DFT results

We ran r²SCAN on Ta5Fe6GeSb4 (space group I-4, No. 82) and found that its net moment is 0.03 μB per atom.
We ran Boltzmann equation in r2SCAN on La2SiO5 (space group P21/c) and found that its share of the lattice thermal conductivity that is tunnelling between modes at 300 K by the Boltzmann equation in r2SCAN is 15.45 %, its ratio of the best direction's lattice thermal conductivity to the worst's at 300 K by the Boltzmann equation in r2SCAN is 1.37, its lattice thermal conductivity in r2SCAN at 300 K in the worst direction is 2.60 W/(m K), its mean width of the phonons, as a share of their frequency, at 300 K by the Boltzmann equation in r2SCAN is 2.59 % and its mean lattice thermal conductivity at 300 K by the Boltzmann equation in r2SCAN is 3.09 W/(m K).
When CsZnIn2P3 (space group Ama2, No. 40) is calculated with HSE, the calculated least direct gap is 1.30 eV.
We ran r²SCAN on Sc2CoRh (space group P4/mmm, No. 123) and found that its volume is 16.1 Å³ per atom.
We ran r²SCAN on Nb9PS8 (space group P-6m2, No. 187) and found that its density is 6.62 g/cm³, its energy above competing phases is 87 meV/atom, its cohesive energy is 5.81 eV/atom and its states at Fermi level is 0.60 per eV per atom.
When HfNb4N (space group I4/mmm, No. 139) is calculated with r²SCAN, the bulk modulus is 195 GPa.
We ran r²SCAN on Sr2Pt (space group I4/mcm) and found that its shear modulus is 17 GPa and its Young's modulus is 45 GPa.
When Na4Li8Sn3Sb (space group I4/mmm) is calculated with r²SCAN, the energy of formation is -0.42 eV per atom.
We ran r²SCAN on Ba3SrSi4 (space group Pmm2) and found that its density is 4.14 g/cm³, its energy above competing phases is 8 meV/atom, its cohesive energy is 3.85 eV/atom and its states at Fermi level is 0.27 per eV per atom.
When NaFeNb2O6 (space group P42/nmc, No. 137) (wavelength: 633, thickness: 10) is calculated with r2SCAN, from the optical spectrum, the plasma energy of the free electrons is 2.62 eV.
When HgGeF6 (space group R-3, No. 148) is calculated with r²SCAN, the shear modulus is 13 GPa and the Young's modulus is 34 GPa.
When ordered In0.4Al0.6As (space group Cmc21, No. 36) is calculated with r2SCANh, the energy of formation is -0.55 eV per atom.